Simulation summary

- free-standing graphene with a divacancy and a single H atom: HSE06-D3(BJ) on r2SCAN+rVV10 geometries (remark: barely checked against measurements; bonds of the sheet break open) deepest-site energy referenced to half the gas-phase H2 energy, negative if favorable -0.40 eV, change in adsorption energy from the pristine sheet to the deepest site, negative if more strongly bound -1.89 eV